Measurements on GaTe (monoclinic, C2/m) find a density of 5.44 g/cm³. According to rev-vdW-DF2, ε-GaTe in P-6m2 has a cell length a of 4.109 Å, a unit-cell parameter c of 16.78 Å, a density of 5.342 g/cm^3, a nearest-neighbor distance averaged over all atoms of 2.572 Å and a closest interatomic contact involving gallium of 2.450 Å. At the LDA level, Mo3Mn3IrPt intermetallic in Pm shows a cell length a of 5.337 Å, a b-axis lattice constant of 4.212 Å, a unit-cell parameter c of 5.356 Å, a density of 13.28 g/cm^3, a nearest-neighbor distance averaged over all atoms of 2.525 Å and a conventional-cell β of 119.3 degrees. At the GGA-PBEsol level, TiCrN2 (titanium chromium nitride) in P4/mmm shows a cell length a of 2.940 Å, a unit-cell parameter c of 4.133 Å, a density of 5.943 g/cm^3, a nearest-neighbor distance averaged over all atoms of 2.067 Å, a distance from nitrogen to the closest atom in its first coordination shell of 2.067 Å and a longest N bond length in the first coordination shell of 2.079 Å. According to GGA-PBE, Cr23C6-type Al2Ni21B6 has a cell length a of 10.44 Å.